Sn2Ge3Si3 (space group #38) | DFT-LDA | formation energy per atom 0.09 eV per atom
Li2BeS2 (space group Ibam) | HSE06 hybrid DFT | theoretical band gap 5.03 eV